Simulation summary

Sc4Mo4B3C3 (P-1) by OFR2 (remark: doubtful: it includes the strain energy of another functional's geometry) => ΔH_mix relative to Sc2Mo2C3 (C2/m) and Sc2Mo2B3 (C2/m) 9.762 meV per atom